Simulation summary

InGaBi2S2 (Cm), +1.12% shear strain between [001] and [010] / rVV10 / frequency of the lowest Γ-point optical mode (negative values denote imaginary frequencies): 39.82 cm-1
InZnAg2 (Cmmm) / MACE-MPA-0 (machine-learned potential) / frequency of the lowest Γ-point optical mode (negative values denote imaginary frequencies): 29.89 cm-1